Calculated properties

compound  space group  system  method  volume [Å³/atom]
triclinic IBrCl2  P-1  at 4 GPa  LDA  24.5